Computed values

the (001) TiNiSi-type YPdAl surface (11.5 Å slab) was studied in HSE06 (remark: doubtful: it includes the strain energy of another functional's geometry), where its surface energy equals 1.54 J/m2.

the (100) tetragonal ZrTaC₂ surface (P4/nmm, #129) (9.6 Å slab) was studied in r²SCAN+SOC, where its surface energy equals 3.32 J/m2.

Within r²SCAN+SOC, the (001) orthorhombic Ag₂ZnF₅ surface (Cmcm, #63) (10.6 Å slab) is found to have a surface energy of 0.21 J/m2.

Within r2SCAN, the (101) tetragonal VMo₄GeSi₂ surface (I4/mcm, #140) (8.6 Å slab) is found to have a surface energy of 2.21 J/m2.

Within vdW-DF3-opt2, the (10-10) surface of HfPt2O6 (P-31m) (13.5 Å film) (remark: doubtful: it includes the strain energy of another functional's geometry) is found to have a surface energy of 2.64 J/m2.

the (112̄0) rhombohedral SrLa₂P surface (R3m, #160) (8.1 Å slab) was studied in HISS (remark: doubtful: it includes the strain energy of another functional's geometry), where its surface energy equals 0.72 J/m2.

the (101̄0) trigonal CdZn₂S₃ surface (P31m, #157) (5.8 Å slab) was studied in Stillinger-Weber (force field), where its surface energy equals 1.05 J/m2.

Within PBEsol, the (100) orthorhombic TiNi₂Cu surface (Pmmn, #59) (8.3 Å slab) is found to have a surface energy of 2.20 J/m2.

Within HSE06, the (112̄0) rhombohedral MgPb₄S₂Se₃ surface (R3m, #160) (8.3 Å slab) (remark: doubtful: the cells may differ in a second way, such as a distortion that only some of them made, so their differences needn't come from the stated change) is found to have a surface energy of 0.21 J/m2.

the (110) cubic MgYNiCu surface (F4̄3m, #216) (11.4 Å slab) was studied in SevenNet-l3i5 (machine-learned potential), where its surface energy equals 0.74 J/m2.

the (110) tetragonal HfTi₄C₂N₃ surface (I4mm, #107) (6.5 Å slab) was studied in HSE06 (remark: doubtful: it includes the strain energy of another functional's geometry), where its surface energy equals 1.51 J/m2.

Within PET-OMAD-S (machine-learned potential), the (100) monoclinic LaAg₅Zn₇ surface (C2, #5) (4.6 Å slab) is found to have a surface energy of 1.16 J/m2.

the (010) orthorhombic NbCoAl surface (Pnma, #62) (7.7 Å slab) was studied in HSE06 (remark: doubtful: it includes the strain energy of another functional's geometry), where its surface energy equals 2.23 J/m2.

Within SG4, the (010) surface of Ba2PtSi (Amm2) (7.5 Å film) (remark: doubtful: it includes the strain energy of another functional's geometry) is found to have a surface energy of 0.76 J/m2.

Within r2SCAN, the (110) surface of Nb5In (P4/mmm) (4.8 Å film) is found to have a surface energy of 1.95 J/m2.

the (110) orthorhombic Ca₃LaGe₂ surface (Pmc2₁, #26) (12.7 Å slab) was studied in vdW-DF2 (remark: doubtful: it includes the strain energy of another functional's geometry), where its surface energy equals 0.83 J/m2.

Within PET-OMat-S (machine-learned potential), the (112̄0) hexagonal HfNiP surface (P6₃/mmc, #194) (5.5 Å slab) is found to have a surface energy of 1.95 J/m2.

the (010) orthorhombic RuCrO₄ surface (Cmmm, #65) (9.6 Å slab) was studied in optB86b-vdW (remark: doubtful: it includes the strain energy of another functional's geometry), where its surface energy equals 1.18 J/m2.

The (100) surface of Al5P2As3 (C2) (8.8 Å film) was studied in LDA (remark: doubtful: it includes the strain energy of another functional's geometry), where its surface energy equals 1.63 J/m2.

Within PBEsol, a (001)-oriented surface of tetragonal titanium orthosilicate (TiSiO₄) (P4̄2₁m, #113) (5.7 Å slab) is found to have a surface energy of 0.76 J/m2.

the (112̄0) trigonal Ti₄CP₂N surface (P3̄m1, #164) (4.7 Å slab) was studied in PET-OMAD-S (machine-learned potential), where its surface energy equals 2.49 J/m2.

the (001) orthorhombic MgScGa surface (Pnma, #62) (12.4 Å slab) was studied in r2SCAN, where its surface energy equals 1.38 J/m2.

the (112̄0) rhombohedral CoCu₂Al surface (R3m, #160) (6.5 Å slab) was studied in r2SCAN (remark: doubtful: it includes the strain energy of another functional's geometry), where its surface energy equals 1.60 J/m2.

the (0001) trigonal Ti₆Bi₂N surface (P3̄m1, #164) (19.2 Å slab) was studied in PET-OMAD-S (machine-learned potential), where its surface energy equals 1.49 J/m2.

The (010) surface of Cd2HgO3 (Imm2) (10.8 Å film) was studied in r2SCAN, where its surface energy equals 0.87 J/m2.

Within EAM (force field), the (100) monoclinic Au₈Ag₃ surface (C2/m, #12) (4.4 Å slab) is found to have a surface energy of 1.15 J/m2.

Within PBEsol+D3, the (010) surface of Ga3N2P (Cmc21) (8.8 Å film) (remark: doubtful: it includes the strain energy of another functional's geometry) is found to have a surface energy of 1.48 J/m2.

the (001) tetragonal Co₂Al₃ surface (I4/mmm, #139) (14.1 Å slab) was studied in PBEsol, where its surface energy equals 1.51 J/m2.

The (010) surface of LuBiO4 (C2/c) (5.5 Å film) was studied in r2SCAN, where its surface energy equals 1.40 J/m2.

Within WC, the (001) MoSi2-type OsAl₂ surface (4.1 Å slab) (remark: doubtful: it includes the strain energy of another functional's geometry) is found to have a surface energy of 2.06 J/m2.

Within HISS, the (001) monoclinic MnCoPt₂Ni₂ surface (P2/m, #10) (12.7 Å slab) (remark: doubtful: it includes the strain energy of another functional's geometry) is found to have a surface energy of 1.36 J/m2.

the (101̄0) hexagonal ZrPtSi surface (P6₃mc, #186) (7.3 Å slab) was studied in PET-MAD-S 1.6 (machine-learned potential), where its surface energy equals 2.18 J/m2.